DD-PBE0 on HSE06 geometries run on wurtzite aluminium nitride, S–Mg defect pair (SN–MgAl), charge +1, spin 1/2, about Cs symmetry, nucleus: Al with 4 N at 1.87 to 1.90 Å, 4.63 Å from the atom with the most spin, mean of 2 alike finished: quadrupole coupling eQVzz/h of ²⁷Al = -2.49 MHz, net spin on the atom (in its Voronoi cell) = 0.003 electrons
r2SCAN on HSE06 geometries run on α-Al2O3 [R-3c], C on Al's site next to Ca on Al's site, charge +1, spin 1/2, about C1 symmetry, nucleus: Al with 6 O at 1.84 to 1.97 Å, 3.85 Å from the atom with the most spin (remark: a lower, rearranged state exists; the sign means little, as η is near 1) finished: quadrupole coupling eQVzz/h of ²⁷Al = 1.90 MHz